Relaxed structures from a DFT study of a recoiling In atom in InP (F-43m); bonded to 4 P, 144-atom cell at 0 K, 11° from pointing at a bonded neighbour, on a line that passes 0.5 Å from the P atom 2.5 Å ahead

They can include metastable forms, forms that only their symmetry keeps from distorting, and reference structures, such as a clean host or a free molecule. Many lattices were held, and may come from another functional. Learned potentials proposed many of the starting structures, and made any amorphous part.

A supercell after a recoil (72 In and 72 P atoms), relaxed in r2SCAN:
144
Lattice="11.8041 -8.8531 -8.8531 11.8041 -8.8531 8.8531 -11.8041 -8.8531 8.8531" pbc="T T T"
In 11.721 -8.896 -8.785
In 8.801 -8.911 -5.853
P 16.145 -13.308 -4.374
P 7.385 -10.463 -4.407
P 13.18 -10.384 -4.37
In 5.809 -14.798 -2.878
In 11.784 -14.833 -2.871
In 17.593 -14.796 -2.896
In 8.82 -11.918 -2.903
In 14.637 -11.876 -2.897
In 5.935 -9.083 -2.857
In 11.704 -8.906 -2.899
P 7.31 -7.399 -1.499
P 16.149 -16.266 -1.389
P 7.319 -13.36 -1.414
P 13.233 -13.358 -1.36
P 4.386 -10.496 -1.358
P 10.243 -10.396 -1.426
P 4.388 -4.407 -1.371
In 2.897 -8.899 -0.031
In 8.75 -8.901 0.017
In 5.824 -5.983 0.032
In 5.829 -17.757 0.064
In 11.749 -17.761 0.077
In 17.616 -17.739 0.082
In 2.87 -14.829 0.074
In 8.796 -14.828 0.058
In 5.829 -11.936 0.11
In 11.711 -11.87 0.058
In 2.857 -2.982 0.083
In 14.724 -14.822 0.17
P 4.333 -19.209 1.546
P 7.313 -16.291 1.537
P 19.133 -16.273 1.536
P 10.258 -13.354 1.543
P -1.593 -13.248 1.528
P 16.241 -13.186 1.488
P 1.417 -10.358 1.491
P 7.303 -10.401 1.525
P 13.17 -10.367 1.524
P -1.577 -7.484 1.537
P 4.35 -7.448 1.505
P 1.382 -4.503 1.52
P -1.545 -1.542 1.529
P 13.233 -16.351 1.597
P 1.368 -16.266 1.555
P 4.344 -13.381 1.574
In -3.08 -11.469 2.707
In 5.821 -20.699 2.997
In 14.561 -18.082 3.004
In 8.798 -17.773 2.998
In 2.856 -17.747 3.024
In -0.119 -14.753 3
In 5.846 -14.821 3.03
In 11.748 -14.825 3.033
In 17.874 -14.579 2.959
In 8.774 -11.881 3.019
In 14.632 -11.864 2.988
In 2.865 -11.843 2.983
In -0.01 -8.862 3.005
In 5.799 -8.938 2.99
In 11.688 -8.898 2.999
In -2.996 -5.964 2.991
In 2.901 -5.946 2.982
In -0.076 -3.027 3.003
P 15.711 -15.278 3.848
P -4.315 -13.066 4.377
P -1.528 -10.322 4.426
P 13.011 -19.429 4.517
P 7.311 -19.236 4.47
P -1.554 -16.267 4.47
P 4.352 -16.28 4.481
P 10.25 -16.299 4.494
P 7.325 -13.376 4.529
P 1.39 -13.315 4.468
P 13.03 -13.172 4.49
P 4.351 -10.407 4.49
P 10.161 -10.308 4.479
P -4.471 -7.422 4.5
P 1.465 -7.418 4.489
P 7.229 -7.435 4.482
P -1.505 -4.533 4.491
P 15.644 -17.103 5.012
In 8.815 -20.69 5.935
In 5.877 -17.71 5.928
In 2.862 -14.808 5.932
In -3.01 -14.726 5.888
In -5.937 -11.864 5.939
In -0.105 -11.842 5.92
In 14.666 -20.726 5.97
In 11.74 -17.75 5.975
In 8.788 -14.879 6.03
In 14.608 -14.527 5.975
In 5.837 -11.875 5.962
In 11.588 -11.763 5.979
In -2.986 -8.917 5.967
In 2.898 -8.916 5.975
In 8.709 -8.865 5.98
P 4.314 -19.135 7.344
P 10.242 -25.136 7.438
P 7.336 -22.175 7.406
P 13.209 -22.226 7.438
P 1.382 -16.277 7.413
P 13.22 -16.215 7.395
P 4.368 -13.385 7.414
P -1.555 -13.311 7.426
P -4.502 -10.361 7.427
P 1.388 -10.393 7.414
P 13.177 -10.377 7.439
P -7.459 -7.442 7.436
P -1.525 -7.441 7.439
P 10.24 -19.233 7.468
P 10.221 -13.33 7.464
P 7.277 -10.375 7.457
P 7.362 -16.424 7.557
In 5.695 -20.741 8.656
In 8.803 -23.647 8.924
In 11.749 -20.723 8.886
In 2.827 -17.757 8.903
In 11.697 -14.854 8.897
In -0.105 -14.819 8.889
In 5.871 -14.838 8.885
In -3.051 -11.854 8.899
In 2.868 -11.904 8.851
In 8.752 -11.856 8.925
In 8.704 -18.04 9.171
P 4.354 -10.458 10.323
P -1.587 -16.286 10.365
P 4.354 -16.297 10.352
P 1.391 -13.365 10.355
P 7.302 -13.357 10.392
P -4.527 -13.338 10.367
P -1.558 -10.41 10.367
In -3.098 -14.85 11.844
In -0.186 -11.987 11.835
In 2.862 -14.808 11.861
In 5.822 -11.877 11.854
In 5.694 -17.626 12.018
P 4.332 -19.271 13.338
P 1.391 -16.297 13.322
P -1.623 -13.427 13.337
P 4.342 -13.343 13.331
In 2.852 -17.759 14.823
In -0.08 -14.827 14.812
